formula  symmetry  functional  result
monoclinic gallium sesquisulfide  -  r2SCAN+rVV10, without spin-orbit coupling, at 300 K  electron effective mass for density of states calculations 0.28 m₀; density of states effective mass of holes m_dh 2.73 m₀
Na2Y2CuHg2  I4/mmm  r2SCAN+rVV10  total magnetic moment per atom 0.00 μ_B/atom
monoclinic Sr9Lu2Bi2Se9  C2/m  HSE06 hybrid DFT  calculated lowest direct bandgap 1.72 eV; calculated band gap including spin-orbit coupling 1.19 eV
Rh3GaAs2  P21/m  r2SCAN+rVV10  ΔH_f -0.57 eV atom⁻¹